| Formula | Symmetry | System | Method | Remark | Formation energy [eV per atom] | experiment |
|---|---|---|---|---|---|---|
| Pd5Zn4Al | P4/mmm | - | DFT-r2SCAN | - | -0.65 | - |
| ZnAs2 | Pa-3 | - | PET-OMat-S (machine-learned potential) | - | 0.12 | ZnAs2 (P21/c): formation enthalpy -10 kcal/mol (298 K) |
| Ba2HfBiO6 | R-3 | - | DFT-PBEsol | - | -2.68 | - |
| HfPdNiGa | F-43m | - | optB88-vdW | doubtful: it includes the strain energy of another functional's geometry | -0.60 | - |
| Fe2Co3Ni2 | R3m | - | DFT-r2SCAN | - | 0.02 | - |
| CaCoRuGe2 | F222 | ordered, space group F222 | DFT-r2SCAN | - | -0.49 | - |
| PbPd6Bi | Amm2 | - | DFT-PBEsol | - | -0.28 | - |
| thortveitite-type Mn2As2O7 | - | in the ferromagnetic phase | DFT-r2SCAN | - | -1.68 | - |